According to DFT (r2SCAN), interstitial oxygen in amorphous indium gallium zinc oxide (In:Ga:Zn = 5:1:3) (remark: a learned potential made the glass; not checked against measurements; it may sooner change its charge at most sites; a lower hop is often missed) has a standard deviation over sites of the lowest single-hop barrier (charge -2, the spare oxide ion moves on) of 0.17 eV and a standard deviation over sites of the lowest single-hop barrier (charge 0, the O-O bond passes to another pair of O) of 0.26 eV.